DFT results

| compound | symmetry | system | functional | remark | result |
|---|---|---|---|---|---|
| In2Au2Sn | P-3m1 | Cu substituting for Au, 1 in 12 | HSE12s | - | density of states within about 0.4 eV of the Fermi level 0.378 states/eV per atom |
| PtIr₇ | Fm3̄m | - | HSE06 hybrid DFT | - | density of states within about 0.4 eV of the Fermi level 0.855 states/eV per atom |
| Au2AgZn4 | R-3m | (0001) surface, 6.9 Å film | r2SCAN+SOC | - | surface energy 1.03 J/m² |
| ScY₃La₃Se₈ | R3̄m | neutral Sc-on-Se antisite (Sc(Se)) (5-fold site), 30-atom cell | r2SCAN meta-GGA | - | mean outward shift of the defect site's first shell of neighbours -0.044 Å; largest shift of a host atom 0.219 Å |
| ZrScN₂(110) slab | P4/mmm | 4.5 Å film | r2SCAN+SOC | - | surface energy 1.58 J/m² |
| SnAu₂SrS₄ | I222 | - | AM05 | - | hole mass (harmonic mean over directions) 0.541 m_e |
| γ′-AlNi₃ | - | Au dopant on a Ni site (Au(Ni)), 1 in 24 | DFT (PBEsol) | - | substitution energy 0.39 eV |
| HfIrRhSn | I-4m2 | neutral Sn vacancy, 32-atom cell | r2SCAN meta-GGA | - | mean outward shift of the defect site's first shell of neighbours -0.062 Å; largest shift of a host atom 0.229 Å |
| In₃AlZn₄N₄O₄ | P1 | - | HSE06 hybrid DFT | - | median energy of the optical transitions 7.844 eV |
| Nb5Sn | Cmmm | - | DFT (PBEsol) | without LO-TO splitting | top optical phonon 251 cm⁻¹ |
| SrO₂(100) slab | Immm | 10.5 Å film | HSE06 hybrid DFT | - | electron affinity 0.82 eV |
| MgCaS₂ | Cmcm | - | rev-vdW-DF2 | - | mean electron mass 0.31 electron masses |
| BiIn₃Te₄ | I4/mmm | neutral In-on-Te antisite (In(Te)) (next to 2 Bi and 4 In), 32-atom cell, from the pure elements | r2SCAN meta-GGA | - | defect formation energy 0.58 eV |
| MgInAlTe4 | I-4 | Ga substituting for In, 1 in 5 | HSE06 hybrid DFT | - | calculated widest gap near the Fermi level 2.214 eV; calculated gap between filled and empty levels 2.214 eV |
| SrSnS3 | Cmcm | Sb substituting for S (5-fold site), 1 in 18 | HSE06 hybrid DFT | - | lattice constant a 3.861 Å; lattice constant b 12.84 Å; lattice constant c 9.554 Å; mean distance from the doped site to its 2 nearest neighbours 2.812 Å; change in volume per atom 3.151 % |
| Cu₂CaP₂(100) slab | P4/nmm | 4.0 Å film | DFT (PBEsol) | - | surface energy 0.88 J/m² |
| ScSb3S6 | P21/m | La substituting for Sc, 1 in 4 | r2SCAN+D3(BJ) | - | lattice constant a 11.09 Å; lattice constant b 3.780 Å; lattice constant c 11.51 Å; mean distance from the doped site to its 8 nearest neighbours 2.926 Å; change in volume per atom 2.647 % |
| PdPtFe₆ | P4/mmm | neutral vacant Pd site (Va(Pd)), 32-atom cell | DFT (PBEsol) | - | mean outward shift of the defect site's first shell of neighbours -0.068 Å; largest shift of a host atom 0.074 Å |
| Al₂Mg₂Se₃Te₂ | P3̄m1 | two-dimensional (2D) nanosheet, 1 layer | HISS | - | calculated smallest direct gap 3.575 eV; hole mass (harmonic mean over directions) 0.517 m_e |
| TaMoS2Se2 | Pmc21 | neutral Se-on-S antisite (next to 1 Mo and 2 Ta), 24-atom cell | r2SCAN+SOC | - | density of states within about 0.4 eV of the Fermi level 0.424 states/eV per atom |
| Sr2ZrMnO6 | Fm-3m | - | r2SCAN0 | not the ground state | calculated widest gap near the Fermi level 4.521 eV; calculated gap between filled and empty levels 4.521 eV; largest spin moment on one atom 2.726 μB |
| RuTi₂HfO₈ | Pmmm | Cr dopant on a Ti site (Cr(Ti)) (site 2 of 2), 1 in 6 | r2SCAN meta-GGA | not the ground state | density of states within about 0.4 eV of the Fermi level 0.169 states/eV per atom; spin polarisation near the Fermi level -27.96 %; net spin moment of the cell 9.966 μB; largest spin moment on one atom 2.564 μB |
| Ga₄InAsSb₄ | Cm | - | DFT (PBEsol) | - | elastic Debye temperature 248.9 K |
| AcNa₂SbTe₄ | P2/m | Bi dopant on a Te site (Bi(Te)) (next to 2 Ac, 3 Na and 1 Sb), 1 in 16 | r2SCAN meta-GGA | doubtful: the cells may differ in a second way, such as a distortion that only some of them made, so their differences needn't come from the stated change | calculated widest gap near the Fermi level 1.146 eV |